Ge on S's site in free-standing monolayer 1T-HfS2 | dielectric-dependent range-separated hybrid r²SCAN (remark: depends on the cell's size; such values missed their lab check) | charge-state transition level (0/+) referenced to the VBM: 1.75 eV | charge-state transition level (0/+) under the CBM: 1.31 eV | defect level ε(+1/0) with respect to the vacuum level: -5.75 eV